Simulation summary

AM05 gives C substituting for O (site 3 of 3) in CaV2O6 (C2/m) (1 in 18) (remark: doubtful: it includes the strain energy of another functional's geometry) a substitution energy of 8.55 eV.
DFT-HSE06 gives a Co_Fe center in KLaFe2O6 (P4/mmm) (on 1 of 8 sublattice sites) (remark: doubtful: it includes the strain energy of another functional's geometry) a substitution energy of 1.51 eV.
SevenNet-l3i5 (machine-learned potential) gives a Sc_Mo center (next to 4 S and 2 Se) in Mo3ReS4Se4 (Imm2) (on 1 of 6 sublattice sites) (remark: doubtful: it includes the strain energy of another functional's geometry) a substitution energy of -0.71 eV.
DFT-r2SCAN gives a Se_Br center in NaIBr2 (P6_3/mmc) (on 1 of 16 sublattice sites) a substitution energy of 1.60 eV.